| compound | space group | method | result |
|---|---|---|---|
| MoSe₁₆W₇ | P-6m2 | r²SCAN | RMS displacement per Cartesian direction of Se atoms at 0 K 3.6 pm; RMS displacement per Cartesian direction of Se atoms at 300 K 7.4 pm; RMS displacement per Cartesian direction of Mo atoms at 0 K 3.1 pm; RMS displacement per Cartesian direction of Mo atoms at 300 K 6.6 pm; RMS displacement per Cartesian direction of W atoms at 0 K 2.7 pm; RMS displacement per Cartesian direction of W atoms at 300 K 6.6 pm |
| Au₂BaS₄Si | I222 | HSE06 + spin-orbit coupling | 900 K conductivity-to-relaxation-time ratio (undoped) 0.00014 ×10¹⁸ per Ω m s |